First-principles data

F on Se's site in free-standing monolayer 1T-ZrSe2 by HSE06 hybrid DFT (remark: a carrier spreads over the cell; such sites, shapes and spins missed their lab check) => net spin magnetic moment (q = 0) 1 μ_B, d(F–Zr) to the nearest neighbour at q = 0 2.34 angstrom, q_Bader(F), charge state 0 -0.85 e
the gas-phase dissociative ionization e⁻ + AsOF2 → AsOF⁺ + F + 2 e⁻ by B2GP-PLYP-D3(BJ)//ωB97X-D3(BJ) (remark: not checked against measurements) => 0 K thermochemical limit for the reaction 13.62 eV
reduced-density amorphous InGaZnO4 (ρ = 4.75 g cm⁻³), O atom (bonded to 1 Ga and 2 Zn at 1.84 to 2.00 Å), sample 1, generated by quenching, no defect introduced by r2SCAN with semicore states (remark: such values missed their lab check; a learned potential made the glass) => ¹⁷O C_Q 5.47 MHz
4H-SiC, Ir_Si defect, lowest-energy configuration for each charge state by HSE06 hybrid DFT (remark: not checked against measurements) => hydrostatic strain-induced shift in formation energy for charge state q = -1 at ΔV/V = -1.5%, with E_F at the valence band maximum 150 meV, hydrostatic strain-induced shift in formation energy for charge state q = -1 at ΔV/V = +1.5%, with E_F at the valence band maximum -145 meV, change in defect formation energy at -2% biaxial strain in the (001) plane for charge state -1, with the Fermi level at the VBM 207 meV, change in defect formation energy at +2% biaxial strain in the (001) plane for charge state -1, with the Fermi level at the VBM -399 meV, change in defect formation energy at -1% strain under uniaxial stress along [100] for charge state -1, most favorable orientation, Fermi level at the VBM -41 meV, change in defect formation energy at +1% strain under uniaxial stress along [100] for charge state -1, most favorable orientation, Fermi level at the VBM -135 meV
substitutional nitrogen impurity (N_O) in amorphous In-Ga-Zn-O of composition In:Ga:Zn = 2:1:1, parent site O, CN = 3: Ga (1.87 Å), In (2.10 Å), In (2.25 Å) by r2SCAN meta-GGA (remark: a learned potential made the glass; not checked against measurements, and a related check on crystals missed; one site in one model) => (+/-) transition level above the valence band 0.77 eV
O-covered Mo(110) (0.50 ML, threefold sites, 2×1), F atom (bonded to Mo, and to Mo of the surface) of intact adsorbed MoF6, coverage 0.89 × 10¹⁴ cm⁻² by r2SCAN on r2SCAN+rVV10 geometries (remark: partly dissociated, with a bond stretched by over 18%; at best metastable, as a reacted form is lower; a bond of the surface opens) => F Bader charge (ground state) -0.70 e, q_Bader(F) with the core hole (hole charge included) -0.04 e, extra electrons in the adsorbate's Bader volumes with the core hole relative to the ground state (overestimate of charge transfer) 0.58
the aqueous cleavage of the Si-N bond of Si(OH)3-NH2 (a cluster model of silicon nitride) by HF with H3PO4, 3 further explicit waters, etchant at 1 mol/L, its parts already together, associative path by ωB97M-V/SMD//B3LYP-D4 (remark: this method missed its lab check) => ΔG_RC relative to isolated reactants (T = 25 °C) -6.7 kJ/mol, first transition-state free energy with respect to infinitely separated reactants (silicon–fluorine bond formation and hydrogen transfer, 25 °C) 1.6 kJ/mol, G(adduct intermediate) − G(separated reactants) at 25 °C -47.9 kJ/mol, relative free energy of TS2 at 25 °C (Si-N cleavage, separated reactants taken as zero) -23.3 kJ/mol, ΔG_PC relative to isolated reactants (T = 25 °C) -79.8 kJ/mol
the gas-phase ion-pair formation e⁻ + BMe2(NSi2H6) → BMe(NSi2H6)⁺ + CH3⁻ + e⁻ by B2GP-PLYP-D3(BJ)//ωB97X-D3(BJ) (remark: not checked against measurements) => 0 K thermochemical limit for the reaction 9.66 eV
monoclinic HfO2, As_O defect, charge 0, spin 1/2, on the O site with 3 Hf at a mean 2.08 Å, about C1 symmetry, nucleus: Hf with 6 O at 2.06 to 2.28 Å and 1 As at 2.50 Å, 2.5 Å from the atom with the most spin by DD-PBE0 on HSE06 geometries (remark: this charge is never the stable one) => spin density integrated over the atom's Voronoi cell 0.069 electrons
Si2ON2 (Cmc21, #36), K_Si defect by DD-RSH-CAM => K–O nearest-neighbour bond length for charge +3 2.46 angstrom, potassium displacement from the lattice site in the +3 charge state 2.72 angstrom, K–O nearest-neighbour bond length for charge +2 2.34 angstrom, potassium displacement from the lattice site in the +2 charge state 2.65 angstrom, K–O nearest-neighbour bond length for charge +1 2.34 angstrom, potassium displacement from the lattice site in the +1 charge state 2.36 angstrom
SiCl2CH2CHCH2 adsorbed on Si-terminated MnP-type RhSi(011) (axes b < a < c) by r2SCAN+rVV10//rev-vdW-DF2 (remark: the same calculation in rev-vdW-DF2 missed its lab check; some starts fell apart, so it may be short-lived) => E_f (vs. CH4(g), SiH4(g), HCl(g), H2(g)) -0.55 eV
a-In–Ga–Zn–O with cation ratio In:Ga:Zn = 1:1:2, O atom (bonded to 1 In, 1 Ga and 1 Zn; 2.42 Å from the defect) at an O vacancy (charge +2; the missing O was bonded to 1 In, 1 Ga and 2 Zn; nearest metals Zn at 2.4 Å, In at 2.5 Å, Zn at 2.7 Å, Zn at 2.9 Å and Ga at 3.0 Å) by r2SCAN meta-GGA (remark: such values missed their lab check; a learned potential made the glass; includes a lasting rearrangement of the glass) => ¹⁷O C_Q 5.01 MHz, quadrupolar asymmetry 0.42
initially bare Cu(110), after adsorbing 8.4 O per nm², reaction O(g) → O(surface), 0.72 nm² cell by rev-vdW-DF2//r2SCAN+rVV10 (remark: r2SCAN+rVV10 missed its lab check; a rebuilt layer, which a real surface needn't reach) => average reaction energy from zero to this coverage -4.95 eV
gaseous CHCCH by ωB97M-V//ωB97X-D3(BJ) (remark: not checked against measurements) => adiabatic ionization energy 8.98 eV
the gas-phase dissociation MoOCl(OtBu)⁺ → MoO(OtBu)⁺ + Cl by ωB97M-V//ωB97X-D3(BJ) (remark: not checked against measurements) => dissociation energy at 0 K 3.78 eV
clean C54-TiSi2(001), reaction HfCl4 → HfCl3* + Cl* at a full inhibitor layer of butanethiol (bound by BuSH → C4H9S* + H*; 5.1 per nm²), 1.57 nm² surface unit cell by r2SCAN+rVV10 (remark: not checked against measurements; other bonds change too; the inhibitors move aside, over an unknown barrier; the slab has a lower form) => reaction energy from the separated reactants to the adsorbed products 1.06 eV
diamond cubic Si (Fd-3m, #227), F_i–Pt_Si, charge 0, spin 1/2, about Cs symmetry, nucleus: Si with 1 F at 1.85 Å, 1 Pt at 2.25 Å and 2 Si at 2.34 Å, 2.25 Å from the atom with the most spin by PBEsol on HSE06 geometries (remark: not a gapped ground state in this method; sensitive to the k-mesh) => spin density integrated over the atom's Voronoi cell 0.026 electrons
methylated amorphous SiO2 with 2.8 Si-CH3/nm² and 1.4 OH/nm² (model of SiOCH), reaction O-H* + PH3 → O-PH2* + H2, surface cell area 1.45 nm², p = 10 Pa by transition-state theory on ωB97M-V//r2SCAN+rVV10 (remark: r2SCAN+rVV10 missed its lab check on sticking probabilities; one patch of a glass that a learned potential made; the slab may have a lower form) => log10 of the site-normalised net rate (s⁻¹) at 150 °C, parallel reactions not considered -31.5, log10 of the site-normalised net rate (s⁻¹) at 250 °C, parallel reactions not considered -25.2, log10 of the site-normalised net rate (s⁻¹) at 350 °C, parallel reactions not considered -21.0, log10 of the site-normalised net rate (s⁻¹) at 450 °C, parallel reactions not considered -17.9
gaseous HfCl(NH2), name: amidochlorohafnium by CCSD(T)//ωB97X-D3(BJ) (remark: not checked against measurements) => anion VDE 0.81 eV
Si–O bond cleavage in Si(OH)F2-OSiH3 (a cluster model of SiO2) by aqueous F⁻ in the presence of NH4⁺, 1 M pre-complexed etchant, +3 explicit H2O, associative route by ωB97M-V/SMD//B3LYP-D4 (remark: this method missed its lab check; the vibrations don't confirm a saddle) => E_el(TS4, Si–O cleavage) − E_el(separated reactants) -47.3 kJ/mol
the gas-phase ligand exchange SiF4 + Zn(C2H5)2 → SiF3CH2CH3 + Zn(C2H5)F by ωB97X-D3(BJ) => Si–C internuclear separation for the new bond in the first-listed product 1.83 angstrom, Mayer bond order of the new Si-C bond in the first product 1.13, net atomic charge of Si in the first product by Hirshfeld partitioning 0.58 e, length of the new zinc–fluorine bond in the second reaction product 1.76 angstrom, Zn–F Mayer bond order in the second product (new bond) 0.79, Zn Hirshfeld charge (product 2) 0.56 e
Sn substituting for Zn near the a-Al2O3/a-InGaZn4O7 interface, within non-crystalline InGaZn4O7, 6.8 Å from interface no. 1 by HISS (remark: one site in one model; shallow levels aren't counted) => stable defect charge from VBM to CBM of amorphous InGaZn4O7 2 e
dissociation of adsorbed Mo(NH3)I into adsorbed Mo(NH2)I and H on Mo/N-terminated β-Mo2N(001) by optB88-vdW//rev-vdW-DF2 (remark: the same calculation in rev-vdW-DF2 missed its lab check) => E_TS − E_IS, with the adsorbed reactant as initial state 0.75 eV
bare Ru(0001) slab, H2O adsorbed on a full inhibitor layer of butanal (bound by butanal → C4H7O* + ½ H2; 3.8 per nm²), 1.57 nm² surface unit cell by r2SCAN+rVV10 (remark: includes a rearrangement of the surface) => Δμ_z of the cell on adsorption, with z along the outward normal and positive meaning positive end outward 0.05 e Å, work function change upon adsorption -0.06 eV, zero-point energy correction to the adsorption energy 0.11 eV, entropy change on adsorption (harmonic approximation, 250 °C, 1 bar) -159 J/(mol K)